Computed values

With r²SCAN+U, we obtain for La$_{2}$MgNiO$_{6}$ (R$\bar{3}$, No. 148) (at 600 K) a median MFP of heat-carrying phonons of 1.2 nm, a thermal-conductivity-weighted median phonon group velocity of 2.3 km s⁻¹ and a τ$_{median}$ of heat-conducting phonons of 0.77 ps.
With r²SCAN, we obtain for D022 TaNi3 (I4/mmm) (at 600 K) a median MFP of heat-carrying phonons of 11 nm, a thermal-conductivity-weighted median phonon group velocity of 2.6 km s⁻¹ and a τ$_{median}$ of heat-conducting phonons of 4.6 ps.
Calculations on CdPtCl$_{6}$ (P$\bar{3}$1c, No. 163) (at 300 K) with r²SCAN+rVV10 yield a median MFP of heat-carrying phonons of 25 nm, a thermal-conductivity-weighted median phonon group velocity of 1.5 km s⁻¹ and a τ$_{median}$ of heat-conducting phonons of 14 ps.
Calculations on Ba$_{2}$HfSnO$_{6}$ (Fm$\bar{3}$m, No. 225) (at 600 K) with r²SCAN yield a median MFP of heat-carrying phonons of 8.0 nm, a thermal-conductivity-weighted median phonon group velocity of 2.9 km s⁻¹ and a τ$_{median}$ of heat-conducting phonons of 3.7 ps.
Calculations on YMgScS$_{4}$ (Imma, No. 74) (at 600 K) with r²SCAN yield a median MFP of heat-carrying phonons of 50 nm, a thermal-conductivity-weighted median phonon group velocity of 2.9 km s⁻¹ and a τ$_{median}$ of heat-conducting phonons of 15 ps.
With r²SCAN+rVV10, we obtain for CrPSeS3 (C2/m) (at 600 K) a median MFP of heat-carrying phonons of 36 nm, a thermal-conductivity-weighted median phonon group velocity of 2.7 km s⁻¹ and a τ$_{median}$ of heat-conducting phonons of 12 ps.
Calculations on Na$_{5}$NpO$_{6}$ (C2/m, No. 12) (at 300 K) with r²SCAN yield a median MFP of heat-carrying phonons of 14 nm, a thermal-conductivity-weighted median phonon group velocity of 2.9 km s⁻¹ and a τ$_{median}$ of heat-conducting phonons of 5.8 ps.
Calculations on AgNiIrF6 (P-31c) (at 600 K) with r²SCAN+U yield a median MFP of heat-carrying phonons of 3.8 nm, a thermal-conductivity-weighted median phonon group velocity of 1.7 km s⁻¹ and a τ$_{median}$ of heat-conducting phonons of 2.4 ps.
With r²SCAN, we obtain for ZnMoN$_{2}$ (P6$_{3}$/mmc, No. 194) (at 600 K) a median MFP of heat-carrying phonons of 5.5 nm, a thermal-conductivity-weighted median phonon group velocity of 3.7 km s⁻¹ and a τ$_{median}$ of heat-conducting phonons of 1.3 ps.
Calculations on K$_{2}$Ge(IO$_{3}$)$_{6}$ (R$\bar{3}$, No. 148) (at 300 K) with r²SCAN yield a median MFP of heat-carrying phonons of 14 nm, a thermal-conductivity-weighted median phonon group velocity of 2.0 km s⁻¹ and a τ$_{median}$ of heat-conducting phonons of 6.5 ps.
Calculations on CrAu$_{4}$ (I4/m, No. 87) (at 300 K) with r²SCAN yield a median MFP of heat-carrying phonons of 11 nm, a thermal-conductivity-weighted median phonon group velocity of 1.5 km s⁻¹ and a τ$_{median}$ of heat-conducting phonons of 5.9 ps.
Calculations on manganese dioxide (I4/m, No. 87) (at 300 K) with r²SCAN+U yield a median MFP of heat-carrying phonons of 140 nm, a thermal-conductivity-weighted median phonon group velocity of 4.5 km s⁻¹ and a τ$_{median}$ of heat-conducting phonons of 27 ps.
With r²SCAN, we obtain for BaMg2V2O8 (I41/acd) (at 600 K) a median MFP of heat-carrying phonons of 8.2 nm, a thermal-conductivity-weighted median phonon group velocity of 2.4 km s⁻¹ and a τ$_{median}$ of heat-conducting phonons of 3.4 ps.
Calculations on AgZn2AlSe4 (I-42m) (at 300 K) with r²SCAN yield a median MFP of heat-carrying phonons of 78 nm, a thermal-conductivity-weighted median phonon group velocity of 1.9 km s⁻¹ and a τ$_{median}$ of heat-conducting phonons of 30 ps.
With r²SCAN, we obtain for Ba2Hf3O8 (C2/m) (at 300 K) a median MFP of heat-carrying phonons of 57 nm, a thermal-conductivity-weighted median phonon group velocity of 2.3 km s⁻¹ and a τ$_{median}$ of heat-conducting phonons of 20 ps.
Calculations on Zn4MnS5 (P3m1) (at 600 K) with r²SCAN yield a median MFP of heat-carrying phonons of 100 nm, a thermal-conductivity-weighted median phonon group velocity of 2.5 km s⁻¹ and a τ$_{median}$ of heat-conducting phonons of 40 ps.